Calculated properties

crystal; system; theory; remark; result
clean Co(0001) surface; reaction HfCp(OMe)3 → Hf(C5H5)(OMe)2* + OMe* (HfCp(OMe)3 = (cyclopentadienyl)trimethoxohafnium), 0.84 nm² cell; r2SCAN+rVV10; crowded by its periodic images; "Bader charge of the reacting Co atom at the transition state 0.19 e; Bader charge of the reacting Hf atom at the transition state 2.21 e; Bader charge of the reacting O atom at the transition state -1.19 e"
(0001) surface of wurtzite CoO bearing 5.7 bridging OH groups per square nanometre, representing cobalt native oxide; "reaction Ru(EtCp)2 → C14H17Ru* + H* (by C-H scission; Ru(EtCp)2 = bis(ethylcyclopentadienyl)ruthenium) at a full inhibitor layer of aniline (bound by aniline + OH* → C6H6N* + H2O; 3.6 per nm²), 1.40 nm² cell"; r2SCAN+rVV10; an unconfirmed saddle; "Bader charge of the reacting Co atom at the transition state 1.19 e; Bader charge of the reacting O atom at the transition state -1.23 e; Bader charge of the reacting C atom at the transition state -0.40 e; Bader charge of the reacting H atom at the transition state 0.48 e"